Compound & System & Theory & Remark & Thermodynamic threshold energy at 0 K [eV] \\
\hline
e + MoSF → S + MoF+ + 2e (dissociative ionization, gas phase) & - & ωB97M-V//ωB97X-D3(BJ) & not checked against measurements; unsure, as CCSD(T) disagrees & 12.30 \\
gas-phase dissociative ionization e⁻ + Zr(NH2)(NMe2) → Zr(NMe2) + NH2⁺ + 2 e⁻ & - & PBE0-D3(BJ)//ωB97X-D3(BJ) & not checked against measurements; a ground state's spin is unsure & 15.42 \\
gas-phase dissociative ionization e⁻ + BH2(NMe3) → BH2 + NMe3⁺ + 2 e⁻ & - & CCSD(T)//ωB97X-D3(BJ) & not checked against measurements & 9.54 \\
the gas-phase dissociative electron attachment e⁻ + SeHMe → SeH + CH3⁻ & - & PBE0-D3(BJ)//ωB97X-D3(BJ) & not checked against measurements & 2.72 \\
gas-phase dissociative electron attachment e⁻ + MoCl2(PMe3)2 → MoCl(PMe3)2 + Cl⁻ & - & ωB97M-V//ωB97X-D3(BJ) & not checked against measurements; a ground state's spin is unsure & 1.10 \\
gas-phase dissociative ionization e⁻ + Si(CH2Ph)(OMe)3 → Si(OMe)3⁺ + CH2Ph + 2 e⁻ & - & PBE0-D3(BJ)//ωB97X-D3(BJ) & not checked against measurements & 9.63 \\
gas-phase dissociative ionization e⁻ + BiPh2 → BiPh⁺ + Ph + 2 e⁻ & - & PBE0-D3(BJ)//ωB97X-D3(BJ) & not checked against measurements & 9.43 \\
gas-phase dissociative electron attachment e⁻ + Ni(OH)(acac) → Ni(OH)⁻ + acac & acac: acetylacetonato & ωB97M-V//ωB97X-D3(BJ) & not checked against measurements; a ground state's spin is unsure & 3.15 \\
gas-phase dissociative electron attachment e⁻ + n-C3F7OCH3 → n-C3F7 + OCH3⁻ & parent molecule: heptafluoropropyl methyl ether & r2SCAN-D4//ωB97X-D3(BJ) & not checked against measurements & 2.52 \\
I⁻ formation from gaseous TiI3 by electron-induced ion-pair dissociation, leaving TiI2⁺ & - & PBE0-D3(BJ)//ωB97X-D3(BJ) & not checked against measurements & 7.77 \\
gas-phase dissociative electron attachment e⁻ + HfCp2(NH2) → HfCp2⁻ + NH2 & - & PBE0-D3(BJ)//ωB97X-D3(BJ) & not checked against measurements & 4.13 \\
the gas-phase ion-pair formation e⁻ + HfCp2F2 → HfCpF2⁺ + Cp⁻ + e⁻ & - & r2SCAN-D4//ωB97X-D3(BJ) & not checked against measurements & 8.94 \\
process RuFCl2(g) + e⁻ → RuFCl(g) + Cl⁺(g) + 2e⁻ & - & r2SCAN-D4//ωB97X-D3(BJ) & not checked against measurements & 15.82 \\
gas-phase ion-pair formation e⁻ + Mo(NtBu)H → MoH⁻ + NtBu⁺ (rearranged) + e⁻ & - & r2SCAN-D4//ωB97X-D3(BJ) & not checked against measurements; a ground state's spin is unsure & 9.48 \\
gas-phase dissociative electron attachment e⁻ + Sn(nBu)Cl2 → SnCl2 + nBu⁻ & - & ωB97M-V//ωB97X-D3(BJ) & not checked against measurements & 0.94 \\
gas-phase ion-pair formation e⁻ + Si(NH2)(OMe)2 → Si(OMe)2⁺ + NH2⁻ + e⁻ & - & B2GP-PLYP-D3(BJ)//ωB97X-D3(BJ) & not checked against measurements & 10.22 \\
process NH2Cl(g) + e⁻ → NH2(g) + Cl⁺(g) + 2e⁻ & - & B2GP-PLYP-D3(BJ)//ωB97X-D3(BJ) & not checked against measurements & 15.32 \\
gas-phase electron-impact dissociative ionization e + MoH(CO)4 → MoH(CO)3⁺ + CO + 2e & - & PBE0-D3(BJ)//ωB97X-D3(BJ) & not checked against measurements & 8.89 \\
gas-phase dissociative electron attachment e⁻ + 1-C4F8 → CF2CFCF2 + CF3⁻ & parent molecule: octafluoro-1-butene & PBE0-D3(BJ)//ωB97X-D3(BJ) & not checked against measurements & 1.87 \\
gas-phase dissociative electron attachment e⁻ + GaMe2(NCO) → GaMe2⁻ + NCO & - & ωB97M-V//ωB97X-D3(BJ) & not checked against measurements & 3.69 \\
gas-phase ion-pair formation e⁻ + MoOCl(OEt) → MoOCl⁻ + OEt⁺ (rearranged) + e⁻ & - & B2GP-PLYP-D3(BJ)//ωB97X-D3(BJ) & not checked against measurements; a ground state's spin is unsure & 9.08 \\
the gas-phase ion-pair formation e⁻ + BH2(OiPr) → BH2⁻ + OiPr⁺ (rearranged) + e⁻ & - & B2GP-PLYP-D3(BJ)//ωB97X-D3(BJ) & not checked against measurements; a ground state's spin is unsure & 11.49 \\
gas-phase dissociative electron attachment e⁻ + MoO2Et → Mo(O)Et + O⁻ & - & r2SCAN-D4//ωB97X-D3(BJ) & not checked against measurements & 5.50 \\
the gas-phase dissociative electron attachment e⁻ + InH2(NMe3) → InH(NMe3) + H⁻ & - & PBE0-D3(BJ)//ωB97X-D3(BJ) & not checked against measurements & 1.05 \\
dissociative attachment of a free electron to MoOClBr (gas phase, products MoOBr⁻ and Cl) & - & PBE0-D3(BJ)//ωB97X-D3(BJ) & not checked against measurements; a ground state's spin is unsure & 3.06 \\
dissociative attachment of a free electron to SbCl2(NCO) (gas phase, products SbCl(NCO)⁻ and Cl) & - & r2SCAN-D4//ωB97X-D3(BJ) & not checked against measurements & 1.59 \\
the gas-phase ion-pair formation e⁻ + SiCl(NH3) → Si(NH3)⁺ + Cl⁻ + e⁻ & - & CCSD(T)//ωB97X-D3(BJ) & not checked against measurements & 7.14 \\
gas-phase dissociative electron attachment e⁻ + WCp → W + Cp⁻ & - & ωB97M-V//ωB97X-D3(BJ) & not checked against measurements; a ground state's spin is unsure; a structure keeps a stray imaginary mode & 1.60 \\
process CuCl(NH3)(g) + e⁻ → Cu(NH3)(g) + Cl⁺(g) + 2e⁻ & - & r2SCAN-D4//ωB97X-D3(BJ) & not checked against measurements & 18.04 \\
gas-phase electron-impact dissociative ionization Al(PH3) + e⁻ → PH3⁺ + Al + 2e⁻ & - & r2SCAN-D4//ωB97X-D3(BJ) & not checked against measurements & 10.14 \\
process TeO(OH)2(g) + e⁻ → Te(OH)2(g) + O⁺(g) + 2e⁻ & - & B2GP-PLYP-D3(BJ)//ωB97X-D3(BJ) & not checked against measurements & 17.76 \\
e + GeBr3I → I + GeBr3+ + 2e (dissociative ionization, gas phase) & - & r2SCAN-D4//ωB97X-D3(BJ) & not checked against measurements & 10.51 \\